Calculated properties

1. amorphous In-Zn mixed oxide with a molar In-to-Zn ratio of 1:3, O atom (neighbours Zn at 1.96 Å (which has 4 O), Zn at 2.02 Å (4 O), Zn at 2.03 Å (4 O), In at 2.13 Å (5 O)), melt-quench model no. 1, without defects, 1 eV smearing, energy calibration from the experimental ZnO peak position: r2SCAN with a full core hole (remark: not checked against measurements; a learned potential made the glass) O K-edge XAS peak cross-section (1st of 3 peaks) 0.88 Mb, cross section at the 2nd of 3 maxima in the O K-edge NEXAFS 0.85 Mb, O K-edge absorption cross section at the 3rd of 3 peaks 0.44 Mb
2. amorphous 5:1:6 indium-gallium-zinc oxide, O atom (neighbours Ga at 1.85 Å (which has 4 O), Zn at 1.94 Å (4 O), Zn at 1.99 Å (5 O)), melt-quench model no. 2, without defects, 1 eV smearing, energy calibration from the experimental ZnO peak position: r2SCAN with a full core hole (remark: not checked against measurements; a learned potential made the glass) O K-edge XAS peak cross-section (1st of 2 peaks) 1.46 Mb, cross section at the 2nd of 2 maxima in the O K-edge NEXAFS 0.73 Mb
3. amorphous 5:1:3 indium-gallium-zinc oxide, O atom (neighbours Zn at 1.98 Å (which has 4 O), Zn at 1.98 Å (4 O), Zn at 2.00 Å (4 O), In at 2.16 Å (6 O)), melt-quench model no. 1, without defects, 1 eV smearing, energy calibration from the experimental ZnO peak position: r2SCAN with a full core hole (remark: not checked against measurements; a learned potential made the glass) O K-edge XAS peak cross-section (1st of 2 peaks) 0.79 Mb, cross section at the 2nd of 2 maxima in the O K-edge NEXAFS 1.02 Mb
4. amorphous In-Zn mixed oxide with a molar In-to-Zn ratio of 1:1, O atom (neighbours Zn at 1.94 Å (which has 4 O), Zn at 1.97 Å (4 O), In at 2.13 Å (6 O); 2.43 Å from the defect) at an O vacancy (charge +2; the missing O was bonded to 4 In; nearest metals In at 2.1 Å, In at 2.3 Å, In at 2.3 Å, In at 2.6 Å and Zn at 3.0 Å), broadening of 1 eV, energy axis shifted so the ZnO peak matches experiment: r2SCAN with half a core hole (remark: not checked against measurements; a learned potential made the glass) O K-edge XAS peak cross-section (1st of 2 peaks) 0.80 Mb, cross section at the 2nd of 2 maxima in the O K-edge NEXAFS 0.99 Mb
5. amorphous In-Ga-Zn oxide (In:Ga:Zn = 3:1:2), O atom (neighbours Ga at 1.93 Å (which has 5 O), In at 2.13 Å (6 O), In at 2.16 Å (6 O), Zn at 2.31 Å (5 O)), defect-free, quenched sample 1, 1 eV broadening, energy scale calibrated to ZnO's measured peak: LAK with a full core hole on r2SCAN geometries (remark: not checked against measurements; a learned potential made the glass) O K-edge XAS peak cross-section (1st of 2 peaks) 0.96 Mb, cross section at the 2nd of 2 maxima in the O K-edge NEXAFS 0.85 Mb
6. amorphous 4:2:3 indium-gallium-zinc oxide, O atom (neighbours In at 2.16 Å (which has 5 O), In at 2.27 Å (5 O), In at 2.29 Å (6 O), In at 2.38 Å (6 O); 2.02 Å from the defect) at an O vacancy (charge +2; the missing O was bonded to 3 In and 1 Ga; nearest metals In at 2.0 Å, In at 2.4 Å, In at 2.7 Å, Ga at 2.9 Å and In at 3.2 Å), broadening of 1 eV, energy axis shifted so the ZnO peak matches experiment: r2SCAN with half a core hole (remark: not checked against measurements; a learned potential made the glass) O K-edge XAS peak cross-section (1st of 2 peaks) 1.16 Mb, cross section at the 2nd of 2 maxima in the O K-edge NEXAFS 0.79 Mb
7. amorphous 1:3:6 indium-gallium-zinc oxide, O atom (neighbours Ga at 1.84 Å (which has 4 O), Ga at 1.87 Å (5 O), Zn at 1.92 Å (4 O)), melt-quench model no. 4, without defects, 1 eV smearing, energy calibration from the experimental ZnO peak position: LAK with a full core hole on r2SCAN geometries (remark: not checked against measurements; a learned potential made the glass) O K-edge XAS peak cross-section (1st of 2 peaks) 1.13 Mb, cross section at the 2nd of 2 maxima in the O K-edge NEXAFS 0.36 Mb
8. amorphous 1:1:2 indium-gallium-zinc oxide, O atom (neighbours Ga at 1.86 Å (which has 4 O), Zn at 1.93 Å (4 O), Zn at 1.98 Å (4 O), Zn at 2.27 Å (4 O); 2.73 Å from the defect) at an O vacancy (charge 0; the missing O was bonded to 1 Ga and 2 Zn; nearest metals Ga at 1.5 Å, Zn at 1.6 Å, Zn at 1.7 Å, Zn at 3.2 Å and Ga at 3.3 Å), broadening of 1 eV, energy axis shifted so the ZnO peak matches experiment: LAK with a full core hole on r2SCAN geometries (remark: not checked against measurements; a learned potential made the glass) O K-edge XAS peak cross-section (1st of 2 peaks) 1.17 Mb, cross section at the 2nd of 2 maxima in the O K-edge NEXAFS 0.35 Mb
9. low-density a-InGaZnO4 (ρ = 5.24 g/cm³), O atom (neighbours Zn at 1.97 Å (which has 4 O), In at 2.07 Å (6 O), In at 2.14 Å (5 O)), melt-quench model no. 3, without defects, 1 eV smearing, energy calibration from the experimental ZnO peak position: r2SCAN with a full core hole (remark: not checked against measurements; a learned potential made the glass) O K-edge XAS peak cross-section (1st of 5 peaks) 0.84 Mb, cross section at the 2nd of 5 maxima in the O K-edge NEXAFS 0.87 Mb, O K-edge absorption cross section at the 3rd of 5 peaks 0.46 Mb, σ_peak (O K-edge, peak 4 of 5) 0.49 Mb, σ_peak (O K-edge, peak 5 of 5) 0.38 Mb
10. amorphous In-Ga oxide (In:Ga = 1:1), mean spectrum of 32 random O atoms, defect-free, 1 eV broadening, energy scale calibrated to ZnO's measured peak: r2SCAN with a full core hole (remark: not checked against measurements; a learned potential made the glass) O K-edge XAS peak cross-section (1st of 2 peaks) 0.91 Mb, cross section at the 2nd of 2 maxima in the O K-edge NEXAFS 0.78 Mb
11. amorphous In-Ga-Zn oxide (In:Ga:Zn = 10:1:1), O atom (neighbours In at 2.19 Å (which has 6 O), In at 2.20 Å (5 O), In at 2.25 Å (6 O)), defect-free, quenched sample 4, 1 eV broadening, energy scale calibrated to ZnO's measured peak: r2SCAN with half a core hole (remark: not checked against measurements; a learned potential made the glass) O K-edge XAS peak cross-section (1st of 3 peaks) 1.51 Mb, cross section at the 2nd of 3 maxima in the O K-edge NEXAFS 0.80 Mb, O K-edge absorption cross section at the 3rd of 3 peaks 0.71 Mb
12. a-In2O3, O atom (neighbours In at 2.23 Å (which has 6 O), In at 2.24 Å (6 O), In at 2.25 Å (6 O)), melt-quench model no. 4, without defects, 1 eV smearing, energy calibration from the experimental ZnO peak position: r2SCAN with half a core hole (remark: not checked against measurements; a learned potential made the glass) O K-edge XAS peak cross-section (1st of 3 peaks) 1.19 Mb, cross section at the 2nd of 3 maxima in the O K-edge NEXAFS 0.97 Mb, O K-edge absorption cross section at the 3rd of 3 peaks 0.39 Mb